Calculated properties

[HSE06] monoclinic HfO₂, oxygen–silicon complex (Oᵢ–Si_Hf), charge -1, spin 1/2, about C1 symmetry, nucleus: Hf with 7 O at 2.04 to 2.27 Å, 2.14 Å from the atom with the most spin (remark: this charge is never the stable one; the isotropic part lacks core polarization): principal ¹⁷⁷Hf hyperfine value (smallest in size) = -8.43 MHz, principal ¹⁷⁷Hf hyperfine value (middle in size) = -8.58 MHz, principal ¹⁷⁷Hf hyperfine value (largest in size) = -10.2 MHz